Task: estimate the r²SCAN result for PdAgF4 (#12).
Answer: lowest optical phonon frequency at Γ (imaginary shown as negative) 24.90 cm⁻¹

Q: What does MVS give for D022 vanadium trialuminide ((110)-plane biaxial strain: -1%)?
A: The DOS near EF (about ±0.2 eV) is 0.226 states/eV per atom and the ⟨vF⟩ is 2.240 10⁵ m/s.

Task: estimate the GGA-PBEsol result for MgCo6GaC2 (#225) (under uniaxial strain of +1.5% in the [111] direction).
Answer: DOS near EF (about ±0.2 eV) 0.729 states/eV per atom, spin polarization ratio near the Fermi energy -29.07 %, largest on-site spin moment 0.175 μB, E(ε) − E(0) 1.807 meV atom⁻¹ and σ (uniaxial, tension positive) 3.791 GPa

Task: estimate the HSE result for BeCd2SeTe2 (#44) (in the unit cell of BeZn2SeTe2) (remark: doubtful).
Answer: hole effective mass (harmonic mean over directions) 0.295 mₑ

Q: What does HSE give for SrCr2O5 (P21/m) (remark: doubtful: it includes the strain energy of another functional's geometry)?
A: The heat of formation is -2.22 eV per atom.

Q: What does MACE-MPA-0 (machine-learned potential) give for TiNi5Cu10 (#65)?
A: The compression modulus is 145 GPa.

Task: estimate the PET-OMat-S (machine-learned potential) result for HfNbCrN3 (#12) (remark: not the ground state).
Answer: heat of formation -1.06 eV per atom

Task: estimate the PET-OMAD-S (machine-learned potential) result for Sc4Pt2AuNi (#166) (P = 8 GPa).
Answer: mean atomic volume 16.3 Å³ per atom

Task: estimate the GGA-PBEsol result for MoCo2Al (#225) (↑↓↑↓ spin order).
Answer: largest on-site spin moment 0.881 μB and E − E(parallel-spin start) 34.25 meV per Co atom

Q: What does EV93 give for BaCaAl4O8 (#6) ((100)-plane biaxial strain: -0.75%)?
A: The optical absorption threshold at 10 per micron is 5.855 eV, the reflectivity R(λ = 589 nm) is 8.824 %, the n at 589 nm is 1.845, the absorption index k at 589 nm is 0.000, the n at 193 nm is 2.233 and the absorption index k at 193 nm is 0.253.

Q: What does HSE06+BSE give for InAlCl6 (#5) (+1.5% [100] uniaxial strain, lateral dimensions fixed)?
A: The exciton binding energy (lowest direct state) is 1.303 eV, the photon energy of the first optically allowed exciton resonance is 4.232 eV, the optical absorption threshold at 10 per micron is 4.178 eV, the reflectivity R(λ = 589 nm) is 10.03 % and the n at 589 nm is 1.927.

Task: estimate the r²SCAN result for Pt7Pb (#225) ((110)-plane biaxial strain: +1%).
Answer: E(ε) − E(0) 2.203 meV atom⁻¹ and average of the two in-plane principal stresses (tension taken as positive) 2.381 GPa